Relaxed structures from a DFT study of these cases:
- bulk polar (Pca21) Hf0.5Zr0.5O2; ordered alloy, stress-free
- bulk rock-salt HfN; stress-free
- a shorted capacitor of polar (Pca21) Hf0.5Zr0.5O2 (001) between N-ended HfN(111) electrodes; 8 cation planes thick, ordered alloy, rock-salt HfN strained to fit the film, abrupt single-domain model

They can include metastable forms, forms that only their symmetry keeps from distorting, and reference structures, such as a clean host or a free molecule. Many lattices were held, and may come from another functional. Learned potentials proposed many of the starting structures, and made any amorphous part.

A periodic stack of film and electrode (74 Hf, 60 N, 96 O and 24 Zr atoms), relaxed in r2SCAN+rVV10 with its third lattice vector free:
254
Lattice="5.2453 0 0 0.0046 15.1053 0 0.761 -3.3503 38.4955" pbc="T T T"
Zr 2.485 12.783 0.005
Hf 5.113 9.878 0.063
O 3.33 5.993 0.438
O 3.326 0.928 0.508
O 0.679 1.526 0.525
O 0.716 6.616 0.545
O 3.338 10.986 0.622
O 0.701 11.658 0.65
O 4.015 3.602 1.183
O 1.382 3.96 1.159
O 1.406 8.99 1.233
O 4.039 13.653 1.233
O 1.367 14.043 1.244
O 4.006 8.592 1.251
Zr 2.801 -0.006 2.387
Hf 0.17 2.554 2.351
Zr 2.786 5.013 2.357
Hf 0.203 7.585 2.398
Zr 2.802 10.012 2.477
Hf 0.18 12.664 2.474
O 1.913 1.639 3.11
O 4.552 5.945 3.112
O 4.545 0.933 3.168
O 1.931 6.661 3.15
O 4.557 10.984 3.199
O 1.927 11.704 3.175
O 3.825 3.613 3.66
O 1.187 3.967 3.652
O 3.859 8.621 3.741
O 1.21 9.004 3.723
O 3.848 13.675 3.712
O 1.213 14.053 3.731
Zr 2.46 2.629 4.926
Hf 5.081 4.936 4.919
Hf 5.07 -0.094 4.966
Zr 2.453 7.651 4.982
Hf 5.08 9.96 4.989
Zr 2.465 12.691 4.983
O 3.323 5.934 5.636
O 3.315 0.906 5.67
O 0.695 1.597 5.679
O 0.687 6.639 5.692
O 3.33 10.971 5.707
O 0.695 11.664 5.716
O 4.038 3.588 6.191
O 1.394 3.975 6.193
O 4.029 8.618 6.28
O 1.388 9.013 6.271
O 4.037 13.656 6.252
O 1.386 14.036 6.254
Zr 2.781 -0.077 7.486
Hf 0.16 2.618 7.45
Zr 2.784 4.989 7.461
Hf 0.185 7.657 7.512
Zr 2.802 9.991 7.53
Hf 0.164 12.663 7.505
O 4.533 0.941 8.242
O 1.905 1.617 8.193
O 4.572 5.958 8.171
O 1.935 6.693 8.211
O 1.922 11.694 8.225
O 4.541 10.998 8.288
O 3.848 3.604 8.7
O 1.207 3.98 8.707
O 3.869 8.624 8.828
O 1.218 9.03 8.832
O 3.838 13.663 8.778
O 1.207 14.035 8.78
Hf 5.069 -0.108 10
Zr 2.478 2.612 9.965
Hf 5.098 4.982 9.971
Zr 2.453 12.642 10.045
Zr 2.437 7.685 10.085
Hf 5.057 9.962 10.099
O 3.308 5.925 10.598
O 0.722 1.554 10.747
O 3.367 0.934 10.792
O 0.705 6.656 10.788
O 3.309 10.958 10.811
O 0.666 11.686 10.762
O 4.052 3.595 11.196
O 1.393 3.949 11.196
O 4.029 13.663 11.308
O 1.381 14.03 11.326
O 4.02 8.608 11.412
O 1.366 9.044 11.408
Zr 2.749 5.035 12.415
Zr 2.765 -0.084 12.527
Hf 5.379 2.583 12.453
Hf 5.382 12.657 12.56
Hf 5.469 7.681 12.68
Zr 2.808 9.992 12.693
O 4.574 5.918 13.085
O 1.866 1.58 13.228
O 2.022 6.73 13.226
O 1.912 11.763 13.249
O 4.584 10.978 13.338
O 4.423 1.052 13.487
O 3.798 3.65 13.674
O 1.208 3.922 13.667
O 1.129 -1.035 13.912
O 3.808 13.713 13.853
O 3.908 8.58 13.989
O 1.273 9.098 14.006
Hf 5.079 4.906 14.841
Zr 2.505 2.596 14.966
Zr 2.34 12.753 15.094
Hf 4.998 -0.074 15.151
Hf 5.001 9.953 15.241
O 0.643 6.723 15.346
Zr 2.438 7.722 15.31
O 3.196 10.953 15.568
O 0.852 1.54 15.75
O 3.627 6.132 15.894
O 0.703 11.609 16.028
O 4.055 3.659 16.147
O 1.423 4.03 16.112
O 3.492 1.053 16.225
O 3.855 13.63 16.362
O 1.183 -1.012 16.578
O 3.815 8.736 16.611
O 1.121 9.009 16.621
Hf 5.166 7.24 17.197
Zr 2.393 10.558 17.432
Hf 5.497 2.729 17.457
Zr 2.795 4.897 17.574
Zr 2.643 -0.098 17.653
O 1.757 6.69 17.656
Hf 5.118 12.64 17.782
O 4.176 10.995 18.179
O 1.462 1.275 18.504
O 4.337 5.99 18.538
O 1.615 12.1 18.507
N 3.936 3.191 18.678
N 1.3 3.994 18.689
O 4.031 -1.003 18.943
Hf 2.399 2.666 19.949
Hf 5.018 4.61 19.965
Hf 4.048 -0.962 21.027
N 3.2 1.075 21.233
N 3.282 4.337 21.229
N 0.678 2.854 21.281
N 0.585 6.075 21.323
N 0.789 -0.976 21.37
N 3.46 12.167 21.408
N 0.841 10.139 21.547
N 3.372 8.198 21.555
Hf 4.113 10.182 22.049
Hf 1.505 12.159 22.017
Hf 1.444 8.202 22.193
Hf 1.38 0.81 22.34
Hf 4.037 6.384 22.354
Hf 4.159 2.74 22.519
Hf 1.527 4.5 22.497
N 5.016 1.343 23.819
N 2.352 2.863 23.772
N 4.955 4.401 23.758
N 2.375 5.968 23.781
N 4.977 7.434 23.878
N 4.879 -1.657 24.033
N 2.262 -0.1 23.955
N 2.199 8.924 24.007
N 4.765 10.423 24.001
N 2.166 11.909 23.953
Hf 3.103 -1.65 25.014
Hf 5.67 11.935 25.15
Hf 5.73 -0.144 25.164
Hf 3.2 1.396 25.155
Hf 0.639 2.903 25.168
Hf 3.247 4.394 25.162
Hf 0.586 5.88 25.157
Hf 3.142 7.4 25.187
Hf 5.695 8.903 25.199
Hf 3.041 10.406 25.196
N 1.392 -1.663 26.518
N 4.007 -0.163 26.507
N 1.427 1.355 26.514
N 4.081 2.876 26.495
N 1.47 4.408 26.522
N 4.065 5.918 26.526
N 1.395 7.413 26.539
N 1.333 10.445 26.548
N 3.961 11.958 26.529
N 3.978 8.927 26.553
Hf 4.875 -1.651 27.897
Hf 2.283 -0.141 27.876
Hf 4.917 1.379 27.885
Hf 2.291 2.889 27.859
Hf 4.92 4.386 27.861
Hf 2.292 5.904 27.881
Hf 4.899 7.429 27.899
Hf 2.255 8.933 27.91
Hf 4.875 10.427 27.918
Hf 2.249 11.937 27.903
N 5.775 -0.145 29.247
N 3.155 1.353 29.238
N 3.13 -1.661 29.274
N 5.804 2.889 29.257
N 3.157 4.42 29.255
N 5.788 5.906 29.263
N 3.147 7.407 29.284
N 5.756 8.921 29.312
N 3.124 10.439 29.291
N 5.756 11.941 29.291
Hf 4.023 2.873 30.549
Hf 4.062 -0.145 30.645
Hf 1.401 1.355 30.623
Hf 1.405 4.394 30.647
Hf 1.388 -1.614 30.663
Hf 4.061 5.914 30.675
Hf 1.387 7.393 30.688
Hf 4.001 8.951 30.69
Hf 1.411 10.439 30.702
Hf 4.003 11.932 30.685
N 4.872 -1.706 31.835
N 2.343 -0.134 31.82
N 4.878 1.419 31.781
N 4.885 4.342 31.775
N 2.338 5.892 31.824
N 4.868 7.469 31.842
N 4.938 10.435 31.85
N 2.24 12.011 31.849
N 2.271 2.881 31.862
N 2.24 8.864 31.851
Hf 5.783 2.861 33.439
Hf 3.19 1.286 33.459
Hf 3.179 4.468 33.467
Hf 5.789 11.979 33.538
Hf 3.131 -1.677 33.558
Hf 3.101 7.459 33.589
Hf 5.719 8.903 33.56
N 1.436 10.425 34.346
N 4.075 -0.183 34.425
N 1.417 1.349 34.384
N 4.022 2.88 34.355
N 1.439 4.328 34.447
N 4.05 5.941 34.431
N 1.387 7.442 34.606
N 4.015 8.915 34.6
N 4.08 11.996 34.551
N 1.467 -1.752 34.703
Hf 5.837 -0.093 35.421
Hf 5.819 5.796 35.402
Hf 3.14 10.5 35.419
O 4.586 0.317 37.164
O 1.835 0.414 37.165
O 4.605 5.529 37.217
O 1.874 5.691 37.214
O 4.464 10.409 37.222
O 1.937 10.485 37.219
Zr 3.221 -0.6 38.305
Zr 3.248 4.518 38.293
Hf 5.853 1.468 38.41
Hf 5.848 11.464 38.363
